DFT results

Formula, Space group, Case, Theory, Remark, Result
SnSe, R-3m, -, r2SCAN+rVV10, without LO-TO splitting, ω_max(Γ) 209 cm^-1
Au₂CdSiSe₄, I4̄2m, -, LMBJ, -, calculated E_g 0.38 eV
La₇In, Fm3̄m, -, DFT-PBEsol, -, average volume per atom 31.9 Å³/atom
BaCaLaNbO6, I-4, -, DFT-r2SCAN, -, average volume per atom 15.2 Å³/atom
RhCu₅, P4/mmm, -, SG4, -, density of electronic states g(E) within roughly 0.2 eV on either side of the Fermi level 0.678 states/eV per atom
ZrNbIn, I4mm, -, r2SCAN+SOC, -, calculated E_g 0.00 eV
LiSbTe₂, P4mm, -, sX-LDA, -, average volume per atom 27.2 Å³/atom
MoCu2Al, P4/mmm, -, DFT-PBEsol, -, "bulk resistivity × MFP, directional mean 12.55 10⁻¹⁶ Ω m²; product of resistivity and electron mean free path in the ab plane 12.50 10⁻¹⁶ Ω m²; product of resistivity and electron mean free path along the c direction 12.64 10⁻¹⁶ Ω m²; isotropic Poisson ratio (VRH) 0.297; speed of sound (longitudinal, polycrystalline) 6.087 km s⁻¹; shear sound speed (polycrystalline) 3.270 km s⁻¹"
BaZrN₂, R3̄m, -, DFT-r2SCAN, -, ΔE_f -1.40 eV/atom
ScAuO₂, R3̄m, ε_biax = +3% in the (0001) plane, MN12-SX, -, calculated E_g 3.21 eV
Cu2YGaS4, I-4, -, DFT-HSE06, doubtful, orientationally averaged effective hole mass (harmonic average) 1.771 mₑ
CaCd2Zn2Te5, R3m, +1.5% uniaxial strain along [0001], DFT-HSE06, without LO-TO splitting, ω_max(Γ) 227 cm^-1
YNiHgGe₂, I4̄m2, keeping the YNiHgSi₂ lattice, DFT-HSE06, -, density of electronic states g(E) within roughly 0.2 eV on either side of the Fermi level 0.178 states/eV per atom
KScS₂, P3̄m1, -, DFT-PBEsol, -, "C13 23.54 GPa; C33 110.6 GPa; C44 25.70 GPa; isotropic Poisson ratio (VRH) 0.252; speed of sound (longitudinal, polycrystalline) 5.852 km s⁻¹; shear sound speed (polycrystalline) 3.372 km s⁻¹"
BaHCl₂, P2/m, -, PET-OMat-S (machine-learned potential), -, average volume per atom 25.8 Å³/atom
BaSrFe2Rh2P4, C222, -, DFT-r2SCAN, -, density of electronic states g(E) within roughly 0.4 eV on either side of the Fermi level 0.396 states/eV per atom; maximum zone-centre vibrational frequency of the computational cell 431.8 cm^-1; formation energy referenced to the I4̄m2 phases of BaFeRhP₂ and SrFeRhP₂ 7.769 meV per atom
KCd₂InSe₄, I4̄2m, ε_biax = +3% in the (001) plane, MACE-MPA-0 (machine-learned potential), doubtful: it relaxed to a cell whose proportions differ from the given one's by over 8%; without LO-TO splitting, ω_max(Γ) 199 cm^-1
Cd₂Ge₂BiAs₃, C2, -, DFT-r2SCAN, -, average volume per atom 27.4 Å³/atom
K2CdBr2Cl2, C2/m, -0.75% biaxial strain in the (001) plane, DFT-HSE06, -, average volume per atom 31.1 Å³/atom
AlB₂P₃, P3m1, +1.5% [0001] uniaxial strain, DFT-r2SCAN, -, average volume per atom 14.6 Å³/atom
MgPb₃Se₃Te, R3m, keeping the CdPb₃Se₃Te lattice, GFN1-xTB (tight binding), -, frequency of the lowest Γ-point optical mode (negative values denote imaginary frequencies) 41.98 cm^-1
Ir₃RhIn₄, Im3̄m, -, DFT-r2SCAN, -, calculated density 14.16 g cm⁻³; average nearest-neighbor distance 2.788 Å; lattice parameter a 6.439 Å; mean Rh–neighbor distance (8 nearest neighbors) 2.788 Å; mean Ir–neighbor distance (8 nearest neighbors) 2.788 Å
HgIn2Se4, P-42m, -, r2SCAN+D3(BJ), -, ΔE_f -0.58 eV/atom
ordered Sn₀.₂Ge₀.₈Se₀.₈Te₀.₂, R3m, -, DFT-HSE06, doubtful: it includes the strain energy of another functional's geometry, ΔE_f -0.18 eV/atom
RbKMgH4, I4mm, at 5 GPa, DFT-r2SCAN, -, average volume per atom 14.1 Å³/atom
ScCu₅, F4̄3m, -, DFT-r2SCAN, -, average volume per atom 13.2 Å³/atom
VPd, Pmma, +0.75% [100] uniaxial strain, optPBE-vdW, -, "density of electronic states g(E) within roughly 0.2 eV on either side of the Fermi level 1.341 states/eV per atom; avg. Fermi velocity v_F 2.595 10⁵ m/s; strain energy per atom 0.686 meV per atom; σ (uniaxial, tension positive) 1.810 GPa"
TiCu, Pmma, -, DFT (LDA), doubtful: it relaxed to a cell whose proportions differ from the given one's by over 8%; without LO-TO splitting, ω_max(Γ) 285 cm^-1
LaScZn2, P4/mmm, -, BEEF-vdW, -, average volume per atom 22.7 Å³/atom
Hf₂Pt₂GaSb, I4̄2d, -, PET-OMAD-S (machine-learned potential), -, frequency of the lowest Γ-point optical mode (negative values denote imaginary frequencies) 94.93 cm^-1; lattice thermal conductivity (κ_xx + κ_yy + κ_zz)/3 at 300 K 11.98 W/m-K; κ_L perpendicular to c at 300 K 12.40 W/m-K; lattice contribution to the c-axis thermal conductivity at 300 K 11.14 W/m-K; isotropic average of the lattice thermal conductivity tensor at 300 K in the absence of isotopic disorder 12.07 W/m-K
D03 Mn₃Si, -, -, MACE-MPA-0 (machine-learned potential), without LO-TO splitting, ω_max(Γ) 281 cm^-1
CdZnTe2, Pmc21, +4.5% shear strain between [100] and [001], PET-MAD-S 1.6 (machine-learned potential), -, strain energy per atom 2.728 meV per atom; shear stress 0.619 GPa